Calculated properties

Calculations on an O atom (neighbours Ga at 1.90 Å (which has 4 O), In at 2.11 Å (5 O), In at 2.13 Å (5 O); 2.66 Å from the defect) at an O vacancy holding one H (charge -1; as H on metal; the missing O was bonded to 1 In, 1 Ga and 1 Zn; nearest metals In at 1.8 Å, Zn at 1.9 Å, Ga at 2.1 Å, In at 2.7 Å and In at 3.5 Å) in am-InGaZnO$_{4}$ with LAK on r2SCAN geometries (remark: such values missed their lab check; a learned potential made the glass; it may ionize in a larger cell; metals trap two of the electrons, and in HSE06 such forms are almost never as stable as charge +1) yield an oxygen-17 quadrupolar coupling C_Q of 3.42 MHz and an EFG tensor asymmetry of 0.60.